[r2SCAN] missing gallium atom with 3 added H near the interface of amorphous Al2O3 on amorphous InGa3Zn2O8, within non-crystalline InGa3Zn2O8, 2.2 Å from interface no. 1 (remark: one site in one model; the defect moves or rebonds away from this site; not checked against measurements): EB (bound if positive) relative to 3 separate interstitial H atoms at 5.5 Å in a-InGa3Zn2O8, for EF = E_midgap(a-InGa3Zn2O8) = 1.23 eV, E_bind (>0 if bound) with respect to 3 separate H_i at 5.5 Å inside a-InGa3Zn2O8, EF at the a-InGa3Zn2O8 conduction-band minimum = 1.23 eV